{"compound": "WNb5", "space_group": "Cmmm, No. 65", "system": "neutral vacant Nb site (Va_Nb) (next to 12 Nb and 2 W), 24-site supercell", "method": "HISS", "near-Fermi-level density of states (DOS, window half-width ≈ 0.4 eV) [states/eV per atom]": 0.974}
{"compound": "Sc8CS4", "space_group": "R-3m, No. 166", "system": "Zr substituting for Sc (Zr_Sc) (4-fold site), Zr doping level: 3.12%", "method": "HSE12s", "near-Fermi-level density of states (DOS, window half-width ≈ 0.4 eV) [states/eV per atom]": 0.446}
{"compound": "NbTaHf2C4", "space_group": "I4/mmm, No. 139", "system": "Si substituting for C (Si_C) (next to 4 Hf, 1 Nb and 1 Ta), sublattice concentration 1/16", "method": "HSE06", "near-Fermi-level density of states (DOS, window half-width ≈ 0.4 eV) [states/eV per atom]": 0.236}
{"compound": "IrPtBaGe2", "space_group": "I-4m2, No. 119", "method": "r²SCAN", "near-Fermi-level density of states (DOS, window half-width ≈ 0.4 eV) [states/eV per atom]": 0.395}
{"compound": "Co3Si", "space_group": "P63/mmc, No. 194", "system": "Re substituting for Si (Re_Si), sublattice concentration 1/6", "method": "r²SCAN", "near-Fermi-level density of states (DOS, window half-width ≈ 0.4 eV) [states/eV per atom]": 1.072}
{"compound": "Sn2AgAu7Sb2", "space_group": "C2/m, No. 12", "system": "neutral vacant Sb site (Va_Sb), 24-site supercell", "method": "r²SCAN", "near-Fermi-level density of states (DOS, window half-width ≈ 0.4 eV) [states/eV per atom]": 0.356}
{"compound": "Cr3Hf", "space_group": "C2/m, No. 12", "method": "r²SCAN", "near-Fermi-level density of states (DOS, window half-width ≈ 0.4 eV) [states/eV per atom]": 0.727}
{"compound": "Bi2Sr4Sb", "space_group": "I-42d, No. 122", "system": "Sn substituting for Sb (Sn_Sb), sublattice concentration 1/4", "method": "r2SCAN+SOC", "near-Fermi-level density of states (DOS, window half-width ≈ 0.4 eV) [states/eV per atom]": 0.605}
{"compound": "PtScMg", "space_group": "Pnma, No. 62", "method": "LAK", "near-Fermi-level density of states (DOS, window half-width ≈ 0.4 eV) [states/eV per atom]": 0.559}
{"compound": "HfPd5Cu2", "space_group": "C2/m", "system": "neutral Pd vacancy (next to 4 Cu, 2 Hf and 6 Pd), 32-atom cell", "method": "HISS", "near-Fermi-level density of states (DOS, window half-width ≈ 0.4 eV) [states/eV per atom]": 0.214}
{"compound": "TaW2", "space_group": "I4/mmm", "system": "V substituting for W, 1 in 18", "method": "HISS", "near-Fermi-level density of states (DOS, window half-width ≈ 0.4 eV) [states/eV per atom]": 0.459}
{"compound": "Pt8V", "space_group": "I4/mmm, No. 139", "method": "HSE06", "near-Fermi-level density of states (DOS, window half-width ≈ 0.4 eV) [states/eV per atom]": 0.751}
{"compound": "Al9Hf2Sc", "space_group": "P4/mmm, No. 123", "method": "HSE03", "near-Fermi-level density of states (DOS, window half-width ≈ 0.4 eV) [states/eV per atom]": 0.332}
{"compound": "Ti3Pd2Al2", "space_group": "R-3m", "system": "neutral Pd-on-Ti antisite (next to 6 Al, 4 Pd and 4 Ti), 28-atom cell", "method": "HSE06", "near-Fermi-level density of states (DOS, window half-width ≈ 0.4 eV) [states/eV per atom]": 0.340, "spin polarization around the Fermi energy [%]": 15.02, "net spin magnetization integrated over the cell [μB]": 13.3, "largest local magnetic moment (spin contribution) [μB]": 1.265}
{"compound": "NiPt2Fe", "space_group": "C2/m, No. 12", "method": "HSE12s", "remark": "doubtful: the cell isn't fully relaxed", "near-Fermi-level density of states (DOS, window half-width ≈ 0.4 eV) [states/eV per atom]": 0.197, "spin polarization around the Fermi energy [%]": -12.20, "largest local magnetic moment (spin contribution) [μB]": 3.632}
{"compound": "Sn4CuAu2", "space_group": "C2/m, No. 12", "method": "r2SCAN+SOC", "near-Fermi-level density of states (DOS, window half-width ≈ 0.4 eV) [states/eV per atom]": 0.353}
{"compound": "Sn3Gd", "space_group": "P4/mmm, No. 123", "method": "r²SCAN", "near-Fermi-level density of states (DOS, window half-width ≈ 0.4 eV) [states/eV per atom]": 0.504, "largest local magnetic moment (spin contribution) [μB]": 7.186}
{"compound": "Ti2Ta5C7", "space_group": "R-3m, No. 166", "method": "PBEsol", "near-Fermi-level density of states (DOS, window half-width ≈ 0.4 eV) [states/eV per atom]": 0.298}
{"compound": "PdTa3", "space_group": "Pm-3n, No. 223", "system": "neutral vacant Ta site (Va_Ta), 32-site supercell", "method": "HSE06", "near-Fermi-level density of states (DOS, window half-width ≈ 0.4 eV) [states/eV per atom]": 0.602}
{"compound": "Sr3PtPd8", "space_group": "C2/m", "system": "neutral Sr vacancy (16-fold site), 36-atom cell", "method": "r²SCAN", "near-Fermi-level density of states (DOS, window half-width ≈ 0.4 eV) [states/eV per atom]": 0.638}
{"compound": "NiIrSi", "space_group": "P4/nmm, No. 129", "method": "r²SCAN", "near-Fermi-level density of states (DOS, window half-width ≈ 0.4 eV) [states/eV per atom]": 0.787}
{"compound": "TiZr2HfC2N2", "space_group": "C2/m, No. 12", "method": "r²SCAN", "near-Fermi-level density of states (DOS, window half-width ≈ 0.4 eV) [states/eV per atom]": 0.301, "alloy formation enthalpy from the R-3m parent compounds HfTi3C2N2 and HfZr3C2N2 [meV atom⁻¹]": 35.67}
{"compound": "Ti2TaSiC4", "space_group": "P3m1, No. 156", "system": "B substituting for C (B_C) (next to 3 Si and 1 Ta), sublattice concentration 1/16", "method": "TASK", "near-Fermi-level density of states (DOS, window half-width ≈ 0.4 eV) [states/eV per atom]": 0.214}
{"compound": "Co2Hf", "space_group": "Fd-3m, No. 227", "method": "optB88-vdW", "near-Fermi-level density of states (DOS, window half-width ≈ 0.4 eV) [states/eV per atom]": 1.288}